compound; symmetry; system; method; remark; result
InBN2; P-4m2, no. 115; (110) biaxial strain, ε∥ = +1.5%, ε⊥ = 0; HSE06; -; computed minimum direct energy gap 1.782 eV
Tc2As3P5; P1; -; vdW-DF-cx; doubtful: it includes the strain energy of another functional's geometry; enthalpy of formation -0.2 eV per atom